Simulation summary

bare (110)-oriented molybdenum surface, surface Mo atom (bonded to 10 Mo, and to S of the adsorbate; level with the adsorbate-free surface's top heavy atom; one of 2 alike) beside reacted SO2 (split into 2 × O (on Mo) and S (on Mo)), adsorbed at a surface density of 0.89 × 10¹⁴ per cm² by PBEsol ΔSCF on r2SCAN+rVV10 geometries (remark: other products may be lower) -> Mo 3d5/2 core-level binding energy (CLBE, Fermi-level reference, aligned to one measured peak) 227.79 eV, Mo 3d5/2 chemical shift referenced to the substrate's own Mo 3d5/2 line -0.11 eV